Calculated properties

FeOF [Pmn2_1]
functional: r2SCAN+U
F_vib(50 K): 62 meV per atom
F_vib(100 K): 61 meV per atom
F_vib(200 K): 52 meV per atom
F_vib(298 K): 36 meV per atom
F_vib(600 K): -52 meV per atom
F_vib(1000 K): -224 meV per atom

PdSiF6 [R-3]
functional: r2SCAN
F_vib(50 K): 67 meV per atom
F_vib(100 K): 65 meV per atom
F_vib(200 K): 56 meV per atom
F_vib(298 K): 39 meV per atom
F_vib(600 K): -48 meV per atom
F_vib(1000 K): -219 meV per atom

SnBi6Se10 [R-3m]
functional: r2SCAN+rVV10
F_vib(50 K): 17 meV per atom
F_vib(100 K): 10 meV per atom
F_vib(200 K): -20 meV per atom
F_vib(298 K): -62 meV per atom
F_vib(600 K): -235 meV per atom
F_vib(1000 K): -524 meV per atom

dashkovaite (C2H6MgO6)
functional: r2SCAN+rVV10
F_vib(50 K): 186 meV per atom
F_vib(100 K): 185 meV per atom
F_vib(200 K): 178 meV per atom
F_vib(298 K): 167 meV per atom
F_vib(600 K): 108 meV per atom
F_vib(1000 K): -10 meV per atom

GaZn2PN4 [I-4]
functional: r2SCAN
F_vib(50 K): 86 meV per atom
F_vib(100 K): 85 meV per atom
F_vib(200 K): 78 meV per atom
F_vib(298 K): 65 meV per atom
F_vib(600 K): -6 meV per atom
F_vib(1000 K): -153 meV per atom

AlCdSbSe [R3m]
functional: r2SCAN+rVV10
F_vib(50 K): 29 meV per atom
F_vib(100 K): 23 meV per atom
F_vib(200 K): 0.0 meV per atom
F_vib(298 K): -34 meV per atom
F_vib(600 K): -182 meV per atom
F_vib(1000 K): -436 meV per atom

MoLiRbO4 [Cc]
functional: r2SCAN
F_vib(50 K): 65 meV per atom
F_vib(100 K): 61 meV per atom
F_vib(200 K): 46 meV per atom
F_vib(298 K): 23 meV per atom
F_vib(600 K): -83 meV per atom
F_vib(1000 K): -278 meV per atom

AuSb2 [Pa-3]
functional: r2SCAN
F_vib(50 K): 18 meV per atom
F_vib(100 K): 11 meV per atom
F_vib(200 K): -18 meV per atom
F_vib(298 K): -58 meV per atom
F_vib(600 K): -227 meV per atom
F_vib(1000 K): -511 meV per atom

Sn3S4 [C2/m]
functional: r2SCAN+rVV10
F_vib(50 K): 29 meV per atom
F_vib(100 K): 24 meV per atom
F_vib(200 K): 1 meV per atom
F_vib(298 K): -32 meV per atom
F_vib(600 K): -176 meV per atom
F_vib(1000 K): -427 meV per atom

SnFeSbO6 [P4_2nm]
functional: r2SCAN+U
F_vib(50 K): 73 meV per atom
F_vib(100 K): 72 meV per atom
F_vib(200 K): 65 meV per atom
F_vib(298 K): 51 meV per atom
F_vib(600 K): -26 meV per atom
F_vib(1000 K): -184 meV per atom

Ir2CaSr3O9 [P2_1/c]
functional: r2SCAN
F_vib(50 K): 57 meV per atom
F_vib(100 K): 55 meV per atom
F_vib(200 K): 44 meV per atom
F_vib(298 K): 24 meV per atom
F_vib(600 K): -75 meV per atom
F_vib(1000 K): -261 meV per atom

BiGeF7 [P2_1]
functional: r2SCAN
F_vib(50 K): 52 meV per atom
F_vib(100 K): 50 meV per atom
F_vib(200 K): 36 meV per atom
F_vib(298 K): 14 meV per atom
F_vib(600 K): -92 meV per atom
F_vib(1000 K): -289 meV per atom

Cu3YS3 [R-3]
functional: r2SCAN
F_vib(50 K): 32 meV per atom
F_vib(100 K): 28 meV per atom
F_vib(200 K): 8 meV per atom
F_vib(298 K): -22 meV per atom
F_vib(600 K): -157 meV per atom
F_vib(1000 K): -395 meV per atom

Mn2TbSi2 [I4/mmm]
functional: r2SCAN
F_vib(50 K): 41 meV per atom
F_vib(100 K): 38 meV per atom
F_vib(200 K): 24 meV per atom
F_vib(298 K): 0.0 meV per atom
F_vib(600 K): -114 meV per atom
F_vib(1000 K): -325 meV per atom

GdS2 [P2_1/c]
functional: r2SCAN
F_vib(50 K): 35 meV per atom
F_vib(100 K): 32 meV per atom
F_vib(200 K): 15 meV per atom
F_vib(298 K): -12 meV per atom
F_vib(600 K): -139 meV per atom
F_vib(1000 K): -365 meV per atom

α-PbO2-type MnF2
functional: r2SCAN+U
F_vib(50 K): 45 meV per atom
F_vib(100 K): 43 meV per atom
F_vib(200 K): 30 meV per atom
F_vib(298 K): 7 meV per atom
F_vib(600 K): -102 meV per atom
F_vib(1000 K): -305 meV per atom